Calculated properties

crystal & theory & remark & doublet–quartet gap, E_doublet − E_quartet [kJ/mol] \\
\hline
gaseous Ir(OH)4F2 & ωB97M-V//ωB97X-D3(BJ) & strong spin-orbit coupling is left out & 5.8 \\
gaseous Ir(NH2)F5 & ωB97M-V//ωB97X-D3(BJ) & the doublet is spin-contaminated, so the true gap may be twice this; strong spin-orbit coupling is left out & 8.5 \\
gaseous Co(OSi(OH)3)Cp & PBE0-D3(BJ)//ωB97X-D3(BJ) & - & 38.3 \\